1. hydroxylated α-Al2O3(0001), with 15.3 bridging OH per nm², band of the Al-O stretch of OH bonded to two Al (mixed with the motion of the slab's own bonds; one mode per cell) at the reacting site after the step O-HfCl3* + H2O → O-HfCl2(OH)* + HCl (earlier: HfCl4 binds at O-H and loses Cl as HCl), 1.4 nm² cell: rev-vdW-DF2 (remark: such values missed their lab check in r2SCAN+rVV10; the product may have lower forms; less sure, as it couples to atoms that were held) harmonic wavenumber 684 cm-1
2. bare Cu(111) surface, reaction CH3S* + H2 → MeSH + H* at a full inhibitor layer of methanethiol (bound by MeSH → CH3S* + ½ H2; 6.1 per nm²), in-plane cell area 1.48 nm², pressure of the gas 10 Pa: transition-state theory on rev-vdW-DF2//r2SCAN+rVV10 (remark: r2SCAN+rVV10 missed its lab check on layers' densities and losses; a higher saddle may lie on the way) log10 of the net rate per site in s⁻¹, ignoring competing reactions (150 °C) -8.4, log10 of the net rate per site in s⁻¹, ignoring competing reactions (250 °C) -6.3, log10 of the net rate per site in s⁻¹, ignoring competing reactions (350 °C) -4.8, log10 of the net rate per site in s⁻¹, ignoring competing reactions (450 °C) -3.8
3. Si3 Ti5 in P63/mcm, no. 193, Ta diffusing by the vacancy mechanism, substituting for Ti, as a complex with a vacant Ti site: r2SCAN (remark: not checked against measurements; activation energies built on it missed their lab check) migration barrier (along [001]) 3.22 eV, upper bound on the migration barrier (in all three dimensions) 4.03 eV, top of the highest hop in which the guest moves (above the lowest guest-vacancy pair) 2.28 eV
4. the reaction SiH2N(CH3)2* → SiHN(CH3)2* + H* on Si-terminated CoSi2(111): harmonic transition-state theory on RPBE//rev-vdW-DF2 log10 of the forward rate constant in s⁻¹ (200 °C) 7.5, log10 of the forward rate constant in s⁻¹ (300 °C) 8.5, log10 of the forward rate constant in s⁻¹ (400 °C) 9.2, log10 of the backward rate constant in s⁻¹ (300 °C, per site at unit coverages) 8.3